formula	space group	system	functional	result
Ga11AlO18	P3	-	HISS	calculated bandgap energy Eg from HISS 6.07 eV
In12Ga11Si2P23	Pm, monoclinic	-	r2SCAN	enthalpy of formation -0.4 eV atom⁻¹
Ga12SbAs4P7	Cm, monoclinic	-	r²SCAN+rVV10	incompressibility 81 GPa
MgAl2Se4	I-4, tetragonal	-	r²SCAN+rVV10	mass per unit volume 3.73 g/cm^3; energy above the convex hull of competing phases -21 meV/atom; atomization energy per atom 4.02 eV atom⁻¹
NiMo2O7	P-3, trigonal	-	r²SCAN+U+rVV10	enthalpy of formation -1.7 eV atom⁻¹
PaCo3	P63/mmc, hexagonal	-	r2SCAN	shear modulus of elasticity 71 GPa; Young's modulus E 186 GPa
Zr7As8	Fm-3m	-	r2SCAN	incompressibility 108 GPa
Ni15Zn12Al2As2	C2/m	-	r2SCAN	enthalpy of formation -0.3 eV atom⁻¹
PdCu5Sb3	Pmmn, orthorhombic	(001)-oriented surface, slab: large	RPBE	Ead of S using RPBE -0.26 eV
W2Pb	I4/mmm, tetragonal	-	r2SCAN	enthalpy of formation 0.4 eV atom⁻¹
Al3O3(PO4)	R3m, rhombohedral	-	r2SCAN	shear modulus of elasticity 95.8 GPa; Young's modulus E 246 GPa
Nb4AlC2	Cmcm	neutral Al vacancy	r2SCAN	vacancy-induced Δμ_tot 0.00 μ_B
ordered Sb2Te0.5Se2.5	P2/m, monoclinic	-	HSE06	calculated energy band gap 0.5 eV
RbY2AsS2	P-3m1	-	HSE06	calculated Eg (direct) 2.35 eV; calculated band-gap energy (incl. SOC) 1.27 eV
ordered Sc0.8In0.2N	I4/m, tetragonal	-	r2SCAN	mass per unit volume 5.21 g/cm^3; energy above the convex hull of competing phases 59 meV/atom; atomization energy per atom 5.95 eV atom⁻¹
Ga3O3N	R-3m, rhombohedral	(01-12)-oriented surface	r2SCAN	IP 5.9 eV